rev-vdW-DF2 gives an adlayer of NH2 on Si-terminated C49-TiSi2(021) (axes a < c < b) (1.36 nm² cell) (remark: not checked against measurements; the surface itself rearranges; lies above a mixture of thinner and denser layers in rev-vdW-DF2) an average formation energy per adsorbate at a coverage of 8.8 nm⁻², relative to gas-phase NH3 and H2 of -0.65 eV.

RPBE//rev-vdW-DF2 predicts that atomic F adlayer on Co(0001) (0.85 nm² surface supercell) (remark: not checked against measurements; at best metastable in rev-vdW-DF2; may be far too high, as forms that rebuild the surface were set aside) has an average formation energy per adsorbate with respect to F2 gas, 21.2 adsorbates/nm² of -1.17 eV.